Calculated properties

r2SCAN+rVV10 run on iPrOH adsorbed on Ir(111), with a quarter layer of O in fcc hollows (2×2), coverage 0.98 per nm², intact finished: shortest O_ads–Ir_surf bond distance = 2.17 Å, shortest H-bond length, O-H···O, measured from the adsorbate's H to the acceptor O = 2.22 Å, largest Δd(C-O) on adsorption = 0.042 Å, largest Δd(O-H) on adsorption = 0.010 Å